DFT results

| Crystal | Space group | Case | Theory | Remark | Total magnetization of the cell [Bohr magnetons] | Maximum local spin moment [Bohr magnetons] |
|---|---|---|---|---|---|---|
| Ga4TeSe2S | P3m1 | substitutional P on the Se site (P(Se)) (site 2 of 2), with 12.5% phosphorus | revPBE+D3 | doubtful | 0.080 | 0.017 |
| ordered AlP0.2As0.8 | Cm | neutral As vacancy defect (Vac(As)) (site 3 of 4), 30-atom supercell | LDA | doubtful: the moment doesn't fit the electron count, so bands are partly filled on this k-mesh | 0.628 | 0.121 |
| HfWTi2O8 | Cmm2 | substitutional In on the Ti site (In(Ti)) (site 2 of 2), 1/4 substitution | HSE | - | 1 | 0.399 |
| TiNI | - | S substituting for N in a sheet, 1 in 8 | LDA | doubtful | 0.000 | 0.000 |
| InPS4 | C2 | As substituting for S (site 1 of 2), under +0.75% of biaxial strain in the (100) plane, 5% As | GGA-PBEsol | - | 1 | 0.276 |
| β-ThCl4 | - | neutral Cl vacancy defect (Vac(Cl)), 30-atom supercell | r²SCAN | - | 1 | 0.249 |
| ordered InP0.8Sb0.2 | I-4m2 | substitutional Mg on the In site (Mg(In)) (site 3 of 3), with 10% magnesium | B3LYP | doubtful | 0.009 | 0.001 |
| In2S3 | Cc | substitutional Mg on the In site (Mg(In)) (4-fold site), with 25% magnesium | GGA-PBE | - | 1 | 0.362 |